First-principles data

compound & space group & theory & result \\
\hline
tetragonal As4IrPd3Sr2 & P-4m2 & r²SCAN & field gradient Vzz (Ir) -5.52 ×10²¹ V/m²; field gradient's asymmetry (Ir) 0.00 \\
SrYAuSe3 & Cmcm & r2SCAN+rVV10 & field gradient Vzz (Au) 10.1 ×10²¹ V/m²; field gradient's asymmetry (Au) 0.81; quadrupole coupling size (Au) 133 MHz; highest NQR line (Au) 73.5 MHz \\